| Formula | Space group | Case | Theory | Remark | Result |
|---|---|---|---|---|---|
| B8 Lu1 Ni2 Sc1 | Amm2 | - | DFT-PBEsol | metallic, and in good metals electrons carry most of the heat | Debye-averaged speed of sound 5.34 km s⁻¹; maximum speed of sound in any direction 8.99 km s⁻¹; min. single-crystal sound speed (all directions) 3.96 km s⁻¹; acoustic impedance Z (polycrystal) 53.6 MRayl; Cahill minimum thermal conductivity κ_min at room temperature 1.65 W m⁻¹ K⁻¹ |
| ZrV2O6Cl2 | P-3m1 | - | DFT-r2SCAN | - | ΔH_f -2.61 eV/atom |
| Al1 Hg1 Mg2 | P4/mmm | - | r2SCAN, for the best-conducting or the mean polarisation | - | energy of the lowest-lying plasmon mode for the most conducting or the mean polarization 11.89 eV |
| CsW3O9 | P6/mmm | - | DFT-r2SCAN | - | current spin polarization (I_maj − I_min)/(I_maj + I_min) 0.0 %; lowest Drude plasma frequency in any crystal direction 2.82 eV; plasma frequency maximized over polarization directions 4.70 eV; ρλ figure of merit 31.7 10⁻¹⁶ Ω m²; resistivity times electron mean free path along the axis where the product is smallest 18.5 10⁻¹⁶ Ω m²; ρλ figure of merit along the least favorable axis 49.4 10⁻¹⁶ Ω m² |
| cupric fluoride | Pbca | - | a learned potential, Reuss's bound at 300 K, on a structure that the potential relaxed and DFT didn't | - | Reuss bulk modulus at room temperature from a machine-learning interatomic potential 51.2 GPa |
| L21 YPd2In | - | wavelength: 633, thickness: 10 | DFT-PBEsol | - | minimum ħω_p over polarizations 5.78 eV; principal plasma energy ratio ħω_p,mid/ħω_p,max 1; optical reflectance for 633 nm light 61 %; Q_LSP (−ε′/ε″) at 633 nm 1.02; color coordinate L* 70; CIELAB a* 18 |
| sodium nitrite | Imm2 | wavelength: 800 | crystal optics for second-harmonic generation (r2SCAN+rVV10's bands, shifted to HSE06's gap) | - | SHG walk-off angle (best PM direction, 800 nm fundamental) 9.4 degrees; birefringence Δn at 800 nm 0.242; minimum phase-matchable second-harmonic wavelength λ_SH 291 nm |
| N3 Ru1 Th2 | Immm | - | DFT-r2SCAN | - | ΔH_f -1.43 eV/atom |
| YbZn5 | P6/mmm | - | DFT-PBEsol | - | total magnetic moment per atom 0.00 μB per atom |
| Ba2PbBi2 | Immm | - | DFT-PBEsol | - | volume per atom 37.6 Å³ per atom |
| NaAgSb | P4/nmm | - | DFT-r2SCAN | - | volume per atom 24.8 Å³ per atom |
| Ho2CrO6 | P21/m | - | DFT-r2SCAN | 4f moments left out | total magnetic moment per atom 0.00 μB per atom |